First-principles data

With binary-encounter-Bethe (BEB) theory on G0W0 levels//ωB97X-D3(BJ), we obtain for gaseous AlH2(OSiH3) (name: dihydrido(siloxo)aluminium) (remark: not checked against measurements) an electron-impact ionisation rate coefficient for Maxwellian electrons at kT = 2 eV of 1.7e-16 m³/s, an electron-impact ionisation rate coefficient for Maxwellian electrons at kT = 3 eV of 1.7e-15 m³/s, an electron-impact ionisation rate coefficient for Maxwellian electrons at kT = 5 eV of 1.2e-14 m³/s and an electron-impact ionisation rate coefficient for Maxwellian electrons at kT = 10 eV of 6.8e-14 m³/s. With HSE06 on r2SCAN geometries, we obtain for an O atom (bonded to 3 In; 3.14 Å from the defect) at interstitial H (charge -1; as a hydroxyl; nearest metals Zn at 2.6 Å, In at 2.9 Å, In at 2.9 Å, Ga at 3.0 Å and In at 3.1 Å) in In-Ga-Zn oxide (amorphous, 3:1:1 metal atomic ratio) (remark: such values missed their lab check; a learned potential made the glass; it may ionize in a larger cell; metals trap two of the electrons, and in HSE06 such forms are almost never as stable as charge +1) a ¹⁷O C_Q of 5.41 MHz.